MgIn₂Se₄ [P4̄2m, #111] was studied in an optimally tuned hybrid (PBE-based), where its tuned short-range exact-exchange mixing parameter equals 33.3 % and its position variance ⟨r²⟩ − ⟨r⟩² of the tuning Wannier function equals 2.18 Å². Ba₃Zn₂AlSi₃ [P6̄2m, #189] was studied in r²SCAN, where its volume equals 27 Å³/atom.